Ti2SnSe6 in P-31m by rev-vdW-DF2 -> incompressibility 36 GPa